First-principles data

Calculations on a C atom (in C5H9N2, which has no bond to the surface; bonded to 3 H and N; one of 2 alike) of reacted 1,3-dimethylimidazol-2-ylidene (turned into C5H9N2 (with H from the slab, with no bond to the surface)) on amorphous SiO2 with 4.1 OH per nm² (coverage 0.69 per nm²) with HSE06 ΔSCF on r2SCAN+rVV10 geometries (remark: its lab check passed, but had no case like this; one small patch, and a learned potential made the glass; the surface is metastable, as it has a lower form; other products may be lower) yield a C 1s binding energy (referenced to the vacuum level of the adsorbate-free surface, calibrated to one measured line) of 292.25 eV.